Computed values

- loss of one F atom from adsorbed SiF₂ to the Mo(110) surface, leaving SiF* and F*, at an oxygen precoverage of 10.7 atoms per nm², A = 1.12 nm²: rev-vdW-DF2 (remark: this method missed its lab check on clean surfaces' barriers; the layer has a lower arrangement that the search missed; the layer rearranges into a higher form than its reference, and a lower one may exist; any barrier to entering the layer is left out) transition-state energy relative to the gas-phase reactant -0.98 eV
- beta-Si₃N₄ [P6₃/m], C substituting for N next to O at an interstitial site, charge +2, C1 symmetry, local vibrational mode: the 2nd highest of 2, in a phonon gap: RPBE at r²SCAN's lattice (remark: its lab check passed, but had no case like this; may lie within the host's longitudinal optical band) ν_harm 746 1/cm
- bare a-InGaZnO₄, C atom (bonded to 3 H and Si; C-Si 1.85 Å) of intact adsorbed SiMe3(NHSiMe3), areal coverage of 0.86 per square nanometer: r²SCAN ΔSCF on r²SCAN+rVV10 geometries (remark: its lab check passed, but had no case like this; one small patch, and a learned potential made the glass; a bond of the surface opens) C 1s XPS peak position on a binding-energy scale zeroed at the adsorbate-free surface's vacuum level and calibrated with one measured line 289.30 eV
- organosilicate glass (SiCOH) with two methyl groups to three Si (modelled as Si27C18O45H54), reaction Si-CH3 + H2S → Si-SH + CH4 of one molecule with one Si-CH3 bond, mean over 3 typical bonds: PBE0-D3(BJ) on r²SCAN+rVV10 geometries (remark: barely checked against measurements; the glass is a bond-switching model; probably about 0.2 eV too low, to judge by coupled cluster on molecules) energy of the transition state with respect to the separated reactants (free molecule and glass) 2.29 eV, energy barrier relative to the most stable pre-reaction complex at the bond 2.58 eV
- bare Pt(111), reaction MoF6 → MoF5* + F*, 1.07 nm² cell, gas at 10 Pa: transition-state theory on optB88-vdW//r²SCAN+rVV10 (remark: r2SCAN+rVV10 missed its lab check on sticking probabilities; a higher saddle may lie on the way; its electronic state is in doubt) log10 of the backward rate constant (s⁻¹) at 250 °C 10.9
- the aqueous cleavage of the Si-Br bond of Si(SiH3)3-Br (a cluster model of silicon after a halogen's etch) by water (helped by NH4⁺), 3 further explicit waters, etchant at 1 mol/L, associative path: ωB97M-V/SMD//B3LYP-D4 (remark: this method missed its lab check) gas-phase electronic contribution to ΔG‡ at 25 °C 28.7 kJ mol⁻¹, ΔΔG‡_solv (continuum model, 25 °C) -59.3 kJ mol⁻¹, ΔZPE‡ at 25 °C 10.2 kJ mol⁻¹, ΔH‡_thermal (25 °C, excl. ZPE) -0.9 kJ mol⁻¹, ΔG‡ − ΔH‡ at 25 °C (entropic term, −TΔS‡) 56.4 kJ mol⁻¹
- Rh(CH3C(O)CHC(CH2)O)(acac)2 adsorbed on Rh(111) precovered with 15.9 Si per nm², 1.57 nm² cell, acac: acetylacetonate: optB88-vdW//rev-vdW-DF2 (remark: the same calculation in rev-vdW-DF2 missed its lab check on clean surfaces; it binds differently on the clean surface) shift in adsorption energy vs. the clean surface (positive if weaker) 0.85 eV
- InAs (F-43m) with Ge replacing 3.7% of the In atoms (6.6×10²⁰ cm⁻³), periodically repeated neutral impurity, at the pure host's r2SCAN+rVV10 lattice constants, SOC not included: HSE06 on r²SCAN geometries (remark: not checked against measurements) change in VBM energy due to doping, with the host atom cores as reference -0.043 eV, spectral weight retained by the valence band edge 98 %, Ge character at the top of the valence band 0.3 %, host-core-aligned shift of the conduction band minimum (CBM) with doping -0.312 eV, spectral weight retained by the conduction band edge 80 %, projection of the CBM state onto Ge 7.8 %